{"formula": "tetragonal Ga2SbBi", "sg": "I-42d, No. 122", "xc": "r2SCAN", "lattice constant a [Å]": 6.242, "lattice parameter c [Å]": 12.47, "calculated density [g/cm^3]": 6.426, "mean distance to the closest neighbouring atom [Å]": 2.684}